Simulation summary

With harmonic transition-state theory on r²SCAN+rVV10//rev-vdW-DF2, we obtain for the surface dissociation step CH3CH(CH3)NCCH3* + * → CH3CH(CH3)NCCH2* + H* on Ni/Si-terminated NiSi(111) (remark: the same calculation in rev-vdW-DF2 missed its lab check on barriers) a log10 of the forward rate constant in s⁻¹ (200 °C) of 1.6, a log10 of the forward rate constant in s⁻¹ (300 °C) of 3.5, a log10 of the forward rate constant in s⁻¹ (400 °C) of 4.9 and a log10 of the backward rate constant in s⁻¹ (300 °C, per site at unit coverages) of 2.3.